compound & space group & system & method & remark & result \\
\hline
monoclinic GeSi$_{11}$ & Cm, no. 8 & +3.6% (001) biaxial strain, out-of-plane dimension fixed & DFT (PBEsol) & - & hole conductivity effective mass (directional harmonic mean) 0.185 mₑ \\
monoclinic K$_{2}$Sb$_{2}$Co$_{2}$O$_{7}$ & C2/m, no. 12 & - & r2SCAN meta-GGA & - & highest spin moment of any atom 2.880 μ_B \\
cubic CaTiFe$_{4}$ & F$\bar{4}$3m, no. 216 & with the lattice vectors of CaZrFe$_{4}$ & DFT (PBE) & doubtful & net spin moment 0.94 μ_B/atom \\
Na3In2F5 & I4/mmm & - & PW91 & doubtful & electron effective mass 0.73 mₑ \\